According to HSE06, an O vacancy whose neighbors include 2 N in place of 2 O, near the interface of a-HfO2 on a-In2O3 (6.5 Å from interface 1 on the amorphous In2O3 side) (remark: one site in one model; shallow levels aren't counted; involves a charge at which two N have bonded as N2 or its anion; the defect moves or rebonds away from this site; includes a wider rearrangement of the stack) has a stable charge across the gap of amorphous In2O3 of 6 e.